First-principles data

According to DFT (r2SCAN), Sr3Hg (space group Cmcm) has a density of 4.31 g/cm³ and a cohesive energy of 1.76 eV/atom.
At the DFT (r2SCAN) level, Pd2Ga3 (space group P-3m1) shows a density of 8.64 g/cm³, an energy above competing phases of -1 meV/atom, a cohesive energy of 3.88 eV/atom and a states at Fermi level of 0.28 per eV per atom.